DFT results

formula & system & theory & remark & result \\
\hline
the reaction TiBr4(g) + 7/3 [AlI3]2(g) + 7/2 H2(g) → TiAl(s) + 1/6 AlBr3(g) + 7/2 AlBrI2(g) + 7 HI(g) & - & optB88-vdW//rev-vdW-DF2 & this method missed its lab check, putting depositions too far uphill & electronic reaction energy 9.30 eV; reaction free energy with each gas at 1 bar (200 °C) 5.96 eV; reaction free energy with each gas at 1 bar (300 °C) 5.33 eV; reaction free energy with each gas at 1 bar (400 °C) 4.73 eV \\
Zn(acac)2 adsorbed on α-cristobalite SiO2(101) with 4.9 single silanols per nm² & non-dissociative adsorption, θ = 0.61 nm⁻² & r2SCAN+rVV10 & this method missed its lab check & adsorption energy (negative if bound) -1.31 eV \\